Co24TaSe50 (C2/m) was studied in r²SCAN+rVV10, where its cell volume per atom equals 18.0 Å3/atom.

SrNiBN (P4/nmm, no. 129) was studied in r2SCAN meta-GGA, where its cell volume per atom equals 13.2 Å3/atom.